Computed values

compound; space group; case; theory; remark; result; experimental value
monoclinic Sr3P14; P21/c, No. 14; Se replacing P (Se_{P}), site 4e at 0.43 0.55 0.82; r2SCAN with HSE06 band edges; further charges may be stable; "ZPL for capture of a valence-band hole (initial charge state 0) 1.56 eV; relaxation energy E_rel (hole capture, initial charge 0) 0.64 eV; average phonon energy ⟨ħω⟩ for hole trapping at a defect of charge 0 16 meV; lower bound on the Huang–Rhys factor S for hole capture in charge state 0 39.6; ΔEb (classical, nonradiative hole capture, q = 0) 0.34 eV; photoluminescence peak energy for radiative recombination of a valence-band hole with the defect in charge state 0 0.93 eV"; -
wurtzite ZnO; P63mc; Al on Zn's site next to Mg on Zn's site; hybrid DFT (HSE06); -; binding energy ((Al_{Zn}-Mg_{Zn})^• from Al_{Zn}^• + Mg_{Zn}^×, positive means attraction) 0.00 eV; -
triclinic ordered Hf0.75Ti0.25O2; P-1, No. 2; Nb replacing Hf (Nb_{Hf}), site 2i at 0.22 0.79 0.77; r2SCAN with HSE06 band edges; -; Ec − ε(+/0) 0.88 eV; -
SrAu2Sn2; P4/nmm; (001) surface, ending in Sr over Sn and, on the other side, ending in Au over 2 Sn; DFT (r2SCAN); -; "mean E_surf 0.87 J/m2; mean direction-averaged surface stress (tensile positive) -0.3 N/m"; -
tetragonal elemental tantalum; P42/mnm, No. 136; (001) surface, top layer half a layer of Ta, then 11 Ta; DFT (r2SCAN); -; E_surf 2.8 J/m2; Ta (bcc, Im-3m): mean surface energy = 2.8 J/m²
AlVF6; R-3; -; r2SCAN+U; -; "dNN(Al–F) 1.80 Å; dNN(V–F) 1.94 Å"; -
orthorhombic MgBa2As2; Cmc21, No. 36; (010) surface, top layer Ba, then As, from the bulk band edges; hybrid DFT (HSE06); -; EA 1.7 eV; -
tetragonal Be2SrN2; I4/mcm, No. 140; Si replacing N (Si_{N}); r2SCAN with HSE06 band edges; -; "ε(0/-) − Ev 2.42 eV; Ec − ε(0/-) 0.65 eV"; -
triclinic ordered Sb2Se0.75S2.25; P-1, No. 2; Se monovacancy (V_{Se}), site 2i at 0.27 0.3 0.29; r2SCAN+rVV10 with HSE06 band edges; further charges may be stable; "ZPL (e⁻ capture at q = +1) 0.87 eV; relaxation energy for electron capture in charge state +1 0.62 eV; average phonon energy for electron capture in charge state +1 14 meV; lower-bound estimate of the Huang–Rhys parameter S for electron trapping in charge state +1 44.9; classical NMP barrier (e⁻ capture, initial charge state +1) 0.03 eV"; -
trigonal Sn5Te7; P-3m1, No. 164; -; r2SCAN+rVV10; -; N(EF) with SOC 0.46 per eV per atom; -
tetragonal ordered Mg0.75Zn0.25O; P4/mmm, No. 123; N replacing O (N_{O}), site 1d at 0.5 0.5 0.5, in the growth that favours it most; r2SCAN with HSE06 band edges; -; "formation energy E_f of the defect with charge +1 for a Fermi level at the top of the valence band 1.75 eV; formation energy E_f of the defect with charge 0 for a Fermi level at the top of the valence band 2.73 eV; formation energy E_f of the defect with charge -1 for a Fermi level at the top of the valence band 4.32 eV"; -
tetragonal ordered In0.5Al0.5N; I-42d, No. 122; (101) surface, top layer half a layer of N, then In; DFT (r2SCAN); -; E_surf 2.5 J/m2; -
rhombohedral InZr2N; R-3m, No. 166; (10-11) surface, top layer In, then Zr and, on the other side, top layer Zr, then N; DFT (r2SCAN); -; "mean E_surf 1.74 J/m2; mean direction-averaged surface stress (tensile positive) 1.5 N/m"; -
cubic strontium titanium trioxide; Pm-3m, No. 221; Ta replacing Sr (Ta_{Sr}); DD-RSH-CAM; The perfect crystal gains by a distortion that a defect or a carrier set off in another calculation, so it is probably unstable at 0 K, and these numbers are for the undistorted form; "ε(3+/2+) − Ev 3.64 eV; Ec − ε(3+/2+) 0.63 eV"; -
Sr2Ni(PO4)2; P21/c; (100) surface, ending in half a plane of Sr2O2 over PO; r2SCAN+U; -; "occupied surface-state level above the bulk VBM 0.16 eV; empty surface state depth below EC 0.19 eV; tensile surface stress τ averaged over in-plane directions 0.6 N/m"; -
alpha-quartz silicon(IV) oxide; -; Zr–O complex (Zr_{Si}–O_{i}); hybrid DFT (HSE06); -; "ε(-/2-) − Ev 4.26 eV; Ec − ε(-/2-) 3.52 eV"; -
rhombohedral ordered Mg0.5Hg0.5O; R-3m, No. 166; Fe replacing Mg (Fe_{Mg}); r2SCAN with HSE06 band edges; -; "ZPL for capture of a valence-band hole (initial charge state 0) 2.63 eV; relaxation energy E_rel (hole capture, initial charge 0) 0.20 eV; photoluminescence peak energy for radiative recombination of a valence-band hole with the defect in charge state 0 2.43 eV; photoluminescence linewidth at room temperature for recombination of a valence-band hole with the defect in charge state 0 0.24 eV"; -
rhombohedral Zn2AgPdSc4; R-3m, No. 166; (11-20) surface, top layer Zn2AgPdSc4, then Zn2AgPdSc4; DFT (r2SCAN); -; E_surf 1.3 J/m2; -
Nb1.286Hf3.714Te4; I4/m, No. 87; randomly mixed alloy; DFT (r2SCAN); -; "energy of mixing -20.4 meV atom⁻¹; regular-solution coefficient of the mixing energy -0.192 eV per shared site; calculated density 10.11 g/cm3; excess volume over the linear Vegard interpolation between end members -0.3 %"; -
alpha-aluminum(III) oxide; -; Mg replacing Al (Mg_{Al}), in the growth that favours it most; r2SCAN with HSE06 band edges; further charges may be stable; E_form (EF at midgap) -0.39 eV; -
cubic IrBaP; P213, No. 198; niobium dissolved at low concentration; DFT (r2SCAN); "it replaces P; with a chemical potential of -2.54 eV for the replaced atom"; solution energy E_sol (elemental solute reference) 1.07 eV; -
MgZnSe2; Pmc21; Zn on Se's site, site 2b at 0.5 0.34 0.87; r2SCAN+rVV10 with HSE06 band edges; further charges may be stable; luminescence band width at room temperature for capture of an electron by the defect with charge +2 0.46 eV; -
zircon-type hafnium(IV) silicate; -; Si–H complex (Si_{Hf}–H_{i}); PBE0; some electrons of Si_Hf–H_i(-3) may be the host's own; ε(-/3-) − Ev 7.10 eV; -
rhombohedral YRbS2; R-3m, No. 166; H in an interstitial position (H_{i}); r2SCAN+rVV10 with HSE06 band edges; -; "ε(+/-) − Ev 2.10 eV; Ec − ε(+/-) 1.16 eV"; -